{"formula": "free pair of neutral aluminum and titanium atoms", "case": "lowest-energy state found, classical scattering from the repulsive branch, Ti incident on Al at rest, as a function of laboratory energy", "xc": "scalar-relativistic r2SCAN", "remark": "not checked against measurements", "nuclear stopping cross section at 277 eV [eV Å²]": 404, "nuclear stopping cross section at 832 eV [eV Å²]": 671, "nuclear stopping cross section at 2774 eV [eV Å²]": 979, "nuclear stopping cross section at 8322 eV [eV Å²]": 1310}
{"formula": "free pair of neutral manganese and technetium atoms", "case": "lowest-energy state found, classical scattering from the repulsive branch, Tc incident on Mn at rest, as a function of laboratory energy", "xc": "scalar-relativistic r2SCAN", "remark": "not checked against measurements", "nuclear stopping cross section at 278 eV [eV Å²]": 454, "nuclear stopping cross section at 835 eV [eV Å²]": 893, "nuclear stopping cross section at 2782 eV [eV Å²]": 1730, "nuclear stopping cross section at 8346 eV [eV Å²]": 2740}
{"formula": "free pair of neutral sodium and niobium atoms", "case": "lowest-energy state found, classical scattering from the repulsive branch, Na incident on Nb at rest, as a function of laboratory energy", "xc": "scalar-relativistic r2SCAN", "remark": "not checked against measurements", "nuclear stopping cross section at 125 eV [eV Å²]": 137, "nuclear stopping cross section at 374 eV [eV Å²]": 227, "nuclear stopping cross section at 1247 eV [eV Å²]": 377, "nuclear stopping cross section at 3742 eV [eV Å²]": 525}
{"formula": "free pair of neutral fluorine and cobalt atoms", "case": "lowest-energy state found, classical scattering from the repulsive branch, Co incident on F at rest, as a function of laboratory energy", "xc": "scalar-relativistic r2SCAN", "remark": "not checked against measurements", "nuclear stopping cross section at 410 eV [eV Å²]": 334, "nuclear stopping cross section at 1231 eV [eV Å²]": 571, "nuclear stopping cross section at 4102 eV [eV Å²]": 944, "nuclear stopping cross section at 12306 eV [eV Å²]": 1290}
{"formula": "free pair of neutral argon and arsenic atoms", "case": "lowest-energy state found, classical scattering from the repulsive branch, As incident on Ar at rest, as a function of laboratory energy", "xc": "scalar-relativistic r2SCAN", "remark": "not checked against measurements", "nuclear stopping cross section at 288 eV [eV Å²]": 503, "nuclear stopping cross section at 863 eV [eV Å²]": 869, "nuclear stopping cross section at 2875 eV [eV Å²]": 1410, "nuclear stopping cross section at 8626 eV [eV Å²]": 2060}
{"formula": "free pair of neutral bromine and thallium atoms", "case": "lowest-energy state found, classical scattering from the repulsive branch, Br incident on Tl at rest, as a function of laboratory energy", "xc": "scalar-relativistic r2SCAN", "remark": "not checked against measurements", "nuclear stopping cross section at 139 eV [eV Å²]": 293, "nuclear stopping cross section at 417 eV [eV Å²]": 568, "nuclear stopping cross section at 1391 eV [eV Å²]": 1080, "nuclear stopping cross section at 4173 eV [eV Å²]": 1780}
{"formula": "free pair of neutral sulfur and nickel atoms", "case": "lowest-energy state found, classical scattering from the repulsive branch, S incident on Ni at rest, as a function of laboratory energy", "xc": "scalar-relativistic r2SCAN", "remark": "not checked against measurements", "nuclear stopping cross section at 155 eV [eV Å²]": 201, "nuclear stopping cross section at 464 eV [eV Å²]": 371, "nuclear stopping cross section at 1546 eV [eV Å²]": 651, "nuclear stopping cross section at 4639 eV [eV Å²]": 919}
{"formula": "free pair of neutral chromium and bromine atoms", "case": "lowest-energy state found, classical scattering from the repulsive branch, Cr incident on Br at rest, as a function of laboratory energy", "xc": "scalar-relativistic r2SCAN", "remark": "not checked against measurements", "nuclear stopping cross section at 165 eV [eV Å²]": 310, "nuclear stopping cross section at 495 eV [eV Å²]": 568, "nuclear stopping cross section at 1651 eV [eV Å²]": 979, "nuclear stopping cross section at 4952 eV [eV Å²]": 1450}
{"formula": "free pair of neutral osmium and platinum atoms", "case": "lowest-energy state found, classical scattering from the repulsive branch, Pt incident on Os at rest, as a function of laboratory energy", "xc": "scalar-relativistic r2SCAN", "remark": "not checked against measurements", "nuclear stopping cross section at 203 eV [eV Å²]": 537, "nuclear stopping cross section at 608 eV [eV Å²]": 1110, "nuclear stopping cross section at 2026 eV [eV Å²]": 2260, "nuclear stopping cross section at 6077 eV [eV Å²]": 4000}
{"formula": "free pair of neutral hydrogen and ruthenium atoms", "case": "lowest-energy state found, classical scattering from the repulsive branch, H incident on Ru at rest, as a function of laboratory energy", "xc": "scalar-relativistic r2SCAN", "remark": "not checked against measurements", "nuclear stopping cross section at 101 eV [eV Å²]": 2.07, "nuclear stopping cross section at 303 eV [eV Å²]": 3.04, "nuclear stopping cross section at 1010 eV [eV Å²]": 3.54, "nuclear stopping cross section at 3030 eV [eV Å²]": 3.36}
{"formula": "free pair of neutral rubidium and iridium atoms", "case": "lowest-energy state found, classical scattering from the repulsive branch, Rb incident on Ir at rest, as a function of laboratory energy", "xc": "scalar-relativistic r2SCAN", "remark": "not checked against measurements", "nuclear stopping cross section at 144 eV [eV Å²]": 303, "nuclear stopping cross section at 433 eV [eV Å²]": 602, "nuclear stopping cross section at 1445 eV [eV Å²]": 1160, "nuclear stopping cross section at 4334 eV [eV Å²]": 1920}
{"formula": "an isolated pair of neutral Rh and Pb atoms", "case": "lowest electronic state found, classical scattering by the repulsive part of the potential, Pb striking Rh at rest, by laboratory energy", "xc": "scalar-relativistic r2SCAN", "remark": "not checked against measurements", "nuclear stopping cross section at 301 eV [eV Å²]": 761, "nuclear stopping cross section at 904 eV [eV Å²]": 1500, "nuclear stopping cross section at 3013 eV [eV Å²]": 2870, "nuclear stopping cross section at 9040 eV [eV Å²]": 4840}
{"formula": "free pair of neutral helium and lutetium atoms", "case": "lowest-energy state found, classical scattering from the repulsive branch, He incident on Lu at rest, as a function of laboratory energy", "xc": "scalar-relativistic r2SCAN", "remark": "not checked against measurements", "nuclear stopping cross section at 102 eV [eV Å²]": 7.68, "nuclear stopping cross section at 307 eV [eV Å²]": 11.8, "nuclear stopping cross section at 1023 eV [eV Å²]": 16.9, "nuclear stopping cross section at 3069 eV [eV Å²]": 20.5}
{"formula": "free pair of neutral xenon and osmium atoms", "case": "lowest-energy state found, classical scattering from the repulsive branch, Os incident on Xe at rest, as a function of laboratory energy", "xc": "scalar-relativistic r2SCAN", "remark": "not checked against measurements", "nuclear stopping cross section at 245 eV [eV Å²]": 689, "nuclear stopping cross section at 735 eV [eV Å²]": 1360, "nuclear stopping cross section at 2449 eV [eV Å²]": 2610, "nuclear stopping cross section at 7347 eV [eV Å²]": 4400}
{"formula": "free pair of neutral phosphorus and tungsten atoms", "case": "lowest-energy state found, classical scattering from the repulsive branch, W incident on P at rest, as a function of laboratory energy", "xc": "scalar-relativistic r2SCAN", "remark": "not checked against measurements", "nuclear stopping cross section at 694 eV [eV Å²]": 683, "nuclear stopping cross section at 2081 eV [eV Å²]": 1270, "nuclear stopping cross section at 6935 eV [eV Å²]": 2210, "nuclear stopping cross section at 20806 eV [eV Å²]": 3390}
{"formula": "an isolated pair of neutral I and Au atoms", "case": "lowest electronic state found, classical scattering by the repulsive part of the potential, I striking Au at rest, by laboratory energy", "xc": "scalar-relativistic r2SCAN", "remark": "not checked against measurements", "nuclear stopping cross section at 164 eV [eV Å²]": 453, "nuclear stopping cross section at 493 eV [eV Å²]": 913, "nuclear stopping cross section at 1644 eV [eV Å²]": 1780, "nuclear stopping cross section at 4933 eV [eV Å²]": 3000}
{"formula": "free pair of neutral chlorine and niobium atoms", "case": "lowest-energy state found, classical scattering from the repulsive branch, Cl incident on Nb at rest, as a function of laboratory energy", "xc": "scalar-relativistic r2SCAN", "remark": "not checked against measurements", "nuclear stopping cross section at 138 eV [eV Å²]": 220, "nuclear stopping cross section at 414 eV [eV Å²]": 402, "nuclear stopping cross section at 1382 eV [eV Å²]": 668, "nuclear stopping cross section at 4145 eV [eV Å²]": 962}
{"formula": "free pair of neutral fluorine and niobium atoms", "case": "lowest-energy state found, classical scattering from the repulsive branch, Nb incident on F at rest, as a function of laboratory energy", "xc": "scalar-relativistic r2SCAN", "remark": "not checked against measurements", "nuclear stopping cross section at 589 eV [eV Å²]": 446, "nuclear stopping cross section at 1767 eV [eV Å²]": 821, "nuclear stopping cross section at 5890 eV [eV Å²]": 1400, "nuclear stopping cross section at 17671 eV [eV Å²]": 1910}
{"formula": "an isolated pair of neutral O and Lu atoms", "case": "lowest electronic state found, classical scattering by the repulsive part of the potential, Lu striking O at rest, by laboratory energy", "xc": "scalar-relativistic r2SCAN", "remark": "not checked against measurements", "nuclear stopping cross section at 1194 eV [eV Å²]": 489, "nuclear stopping cross section at 3581 eV [eV Å²]": 928, "nuclear stopping cross section at 11936 eV [eV Å²]": 1630, "nuclear stopping cross section at 35808 eV [eV Å²]": 2390}
{"formula": "free pair of neutral chromium and cobalt atoms", "case": "lowest-energy state found, classical scattering from the repulsive branch, Co incident on Cr at rest, as a function of laboratory energy", "xc": "scalar-relativistic r2SCAN", "remark": "not checked against measurements", "nuclear stopping cross section at 213 eV [eV Å²]": 308, "nuclear stopping cross section at 640 eV [eV Å²]": 584, "nuclear stopping cross section at 2133 eV [eV Å²]": 1070, "nuclear stopping cross section at 6400 eV [eV Å²]": 1690}
{"formula": "free pair of neutral aluminum and lead atoms", "case": "lowest-energy state found, classical scattering from the repulsive branch, Pb incident on Al at rest, as a function of laboratory energy", "xc": "scalar-relativistic r2SCAN", "remark": "not checked against measurements", "nuclear stopping cross section at 868 eV [eV Å²]": 740, "nuclear stopping cross section at 2604 eV [eV Å²]": 1370, "nuclear stopping cross section at 8679 eV [eV Å²]": 2370, "nuclear stopping cross section at 26038 eV [eV Å²]": 3540}
{"formula": "free pair of neutral molybdenum and lanthanum atoms", "case": "lowest-energy state found, classical scattering from the repulsive branch, La incident on Mo at rest, as a function of laboratory energy", "xc": "scalar-relativistic r2SCAN", "remark": "not checked against measurements", "nuclear stopping cross section at 245 eV [eV Å²]": 614, "nuclear stopping cross section at 734 eV [eV Å²]": 1220, "nuclear stopping cross section at 2448 eV [eV Å²]": 2300, "nuclear stopping cross section at 7343 eV [eV Å²]": 3750}
{"formula": "free pair of neutral helium and boron atoms", "case": "lowest-energy state found, classical scattering from the repulsive branch, He incident on B at rest, as a function of laboratory energy", "xc": "scalar-relativistic r2SCAN", "remark": "not checked against measurements", "nuclear stopping cross section at 137 eV [eV Å²]": 30.6, "nuclear stopping cross section at 411 eV [eV Å²]": 35.9, "nuclear stopping cross section at 1370 eV [eV Å²]": 29.6}
{"formula": "free pair of neutral cobalt and indium atoms", "case": "lowest-energy state found, classical scattering from the repulsive branch, In incident on Co at rest, as a function of laboratory energy", "xc": "scalar-relativistic r2SCAN", "remark": "not checked against measurements", "nuclear stopping cross section at 295 eV [eV Å²]": 574, "nuclear stopping cross section at 884 eV [eV Å²]": 1070, "nuclear stopping cross section at 2948 eV [eV Å²]": 1920, "nuclear stopping cross section at 8845 eV [eV Å²]": 3100}